formula	system	method	remark	absolute vacuum-level difference between the two surfaces [eV]
vacuum-separated Hf0.5Zr0.5O2 (010) slab containing 6 cation planes and constructed from the non-centrosymmetric orthorhombic structure (space group Pca2_1)	polar axis c, Hf and Zr in alternate planes, with 2 H2O taken up on each face per 27 Å² cell	LDA on r²SCAN+rVV10 geometries	not checked against measurements; sensitive to the arrangement of H	0.00
a free-standing (101) film of 5 cation layers cut from tetragonal (P42/nmc) HfO2	indexed on a 3.6 × 3.6 × 5.2 Å cell, with 1 NH3 taken up on each face per 45 Å² cell	LDA on r²SCAN+rVV10 geometries	not checked against measurements; it may have no barrier to the lower form; sensitive to the arrangement of H; only metastable	0.00
a free-standing (100) film of 8 cation layers cut from tetragonal (P42/nmc) ZrO2	indexed on a 3.6 × 3.6 × 5.2 Å cell, with 1 NH3 taken up on each face per 37 Å² cell	PBEsol on r²SCAN+rVV10 geometries	not checked against measurements; it may have no barrier to the lower form; sensitive to the arrangement of H; only metastable	0.89